DFT results

unsupported (110) nanosheet comprising 8 cationic layers of m-ZrO2 (P21/c), H2O coverage of 4 per 39 Å² on each side by r²SCAN+rVV10 (remark: not checked against measurements) -> longitudinal surface stress along the 5.29 Å edge of the surface cell (negative if compressive) 0.44 N/m, in-plane surface stress normal to the 5.29 Å lattice vector (positive = tensile) 0.35 N/m, unsigned shear surface stress along the cell's 5.29 Å side 0.53 N/m